Computed values

Formula & Symmetry & System & Theory & Remark & Result & experiment \\
\hline
the reaction CH2CC* → CHCC* + H* on Ru(10-11) & - & - & r2SCAN+rVV10//rev-vdW-DF2 & not checked against measurements & energy change of the surface reaction, each species adsorbed on its own -0.31 eV & - \\
Al(NEt2)3 adsorbed on α-cristobalite SiO2(101) with 4.9 single silanols per nm² & - & molecular adsorption, coverage 0.61 nm⁻² & r2SCAN+rVV10 & at best metastable, as a reacted form is lower in r2SCAN+rVV10 & d_min(Al_ads-O_surf) 1.97 Å; length of the shortest O-H···N H-bond, measured from the surface H atom to the acceptor 1.55 Å; largest change in Al-N bond length on adsorption 0.075 Å; largest change in C-N bond length on adsorption 0.025 Å; largest change in C-H bond length on adsorption -0.010 Å & - \\
zinc-blende gallium phosphide & - & oxygen at the phosphorus position (O_P) & G0W0@r2SCAN + r2SCAN relaxation energies & not converged with the cell's size; not checked against measurements & transition level ε(+/0) measured from the VBM 1.48 eV; transition level ε(0/−) measured from the VBM 1.82 eV & GaP (F-43m): defect level above the valence band 1.4515 eV (for O, donor level, counted from valence band top, photoneutralization threshold) \\
Pt2Si (diplatinum silicide) & I4/mmm, no. 139 & vacant platinum site (Va_Pt) & r2SCAN + dilute-defect thermodynamics & not checked against measurements & effective defect formation energy in the stoichiometric compound at low temperature 1.13 eV & - \\